DFT results

Task: estimate the r2SCAN with HSE06 band edges result for Mg on La's site in La2Zr2O7 (Fd-3m) (remark: further charges may be stable).
Answer: emission bandwidth at 300 K for electron capture by a center of charge 0 0.69 eV

Q: What does r2SCAN with HSE06 band edges give for Zn vacancy in chalcopyrite ZnGeP2 (I-42d) (remark: further charges may be stable)?
A: The emission bandwidth at 300 K for electron capture by a center of charge +1 is 0.27 eV.

Task: estimate the r2SCAN with HSE06 band edges result for interstitial O in Li2GeO3 (Cmc21).
Answer: photoluminescence linewidth at 300 K for recombination of a valence-band hole with the defect in charge state -1 0.84 eV

Q: What does r2SCAN with HSE06 band edges give for a P vacancy (V$_{P}$) in CuAu-ordered Ga$_2$AsP (P$\bar{4}$m2, tetragonal) (remark: further charges may be stable)?
A: The emission bandwidth at 300 K for electron capture by a center of charge +1 is 0.36 eV.

Task: estimate the r2SCAN with HSE06 band edges result for N on O's site in Ba2Mg(BO3)2 (R-3m).
Answer: emission bandwidth at 300 K for electron capture by a center of charge 0 0.72 eV

Q: What does r2SCAN with HSE06 band edges give for a Se-on-Ga antisite (Se$_{Ga}$) in beta-Ga$_2$Se$_3$ (Cc, monoclinic) (site at 0.03 0.25 0.5, multiplicity 4, Wyckoff letter a)?
A: The emission bandwidth at 300 K for electron capture by a center of charge 0 is 0.36 eV.

Task: estimate the r2SCAN with HSE06 band edges result for a Se interstitial (Se$_{i}$) in chalcopyrite GaCuSe$_2$.
Answer: emission bandwidth at 300 K for electron capture by a center of charge +1 0.22 eV

Task: estimate the r2SCAN with HSE06 band edges result for S on Cd's site in CdZn2S3 (Cc).
Answer: photoluminescence linewidth at 300 K for recombination of a valence-band hole with the defect in charge state -1 0.51 eV